Simulation summary

the 180° domain wall on (010) in polar orthorhombic (Pca21) ZrO2 (with the tetragonal pattern reversed and the polar layers in register, which is locally Pbca, strained across the polar axis by 0% along a and +1.5% along b) was studied in HSE06 on r2SCAN+rVV10 geometries (remark: not checked against measurements), where its domain wall formation energy per unit area equals 11.3 mJ/m².

the 180° DW on (11-20) in wurtzite-type Zn0.833Be0.167O (the armchair inversion boundary, one random arrangement of 240 sites) was studied in LDA on r2SCAN+rVV10 geometries (remark: not checked against measurements), where its domain wall formation energy per unit area equals 244 mJ/m² and its mean Eb for domain wall motion by one step, wall kept flat equals 166 mJ/m².